Simulation summary

Crystal & Symmetry & System & Method & Remark & ΔE$_{sub}$ [eV] \\
\hline
Ti2RhCo5 & I4/mmm & Mn substituting for Co (next to 8 Co and 4 Ti), 1 in 20 & PET-OMat-S (machine-learned potential) & - & 0.2 \\
monoclinic barium tungstate & C2/c & antimony substituting for tungsten, 1 out of 4 & DFT-PBEsol & doubtful: it relaxed to a cell whose proportions differ from the given one's by over 8% & 6.3 \\
rhombohedral Mg$_3$ZrCu$_4$ & R$\bar{3}$m & scandium substituting for zirconium, 1 out of 4 & DFT-PBEsol & - & -0.2 \\
rock-salt InN & Fm-3m & Bi substituting for In, 1 in 16 & DFT-HSE06 & doubtful: it includes the strain energy of another functional's geometry & 2.0 \\
tetragonal VW$_2$B$_2$ & P4/mbm & hafnium substituting for vanadium, 1 out of 6 & DFT-HSE06 & - & 1.8 \\
CuAl2-type AgIn$_2$ & - & iron substituting for silver, 1 out of 8 & DFT-r2SCAN & - & 0.9 \\
trigonal Au$_4$In$_3$Sn$_3$ & P3m1 & silver substituting for gold (site 1 of 4), 1 out of 12 & PET-MAD-S 1.6 (machine-learned potential) & - & 0.6 \\
rhombohedral Ti$_2$Pt$_3$Zn$_2$ & R$\bar{3}$m & gallium substituting for zinc, 1 out of 8 & mBEEF & doubtful: it includes the strain energy of another functional's geometry & -0.2 \\